Computed values

- PbHgSe2 in C2/m: AM05 electronic density of states near the Fermi level (within about 0.2 eV) 0.167 states/eV per atom